Calculated properties

Task: estimate the DFT-r2SCAN result for F_O–V_O in monoclinic HfO2 (space group P21/c) (O sites: CN = 4 to Hf, d_avg = 2.20 Å, and CN = 3 to Hf, d_avg = 2.08 Å, M = 0 μB (q = +1), 1 μB (q = 0)) (remark: such energies were too low in their lab check).
Answer: vertical photoionization energy (electron release from charge 0) 1.22 eV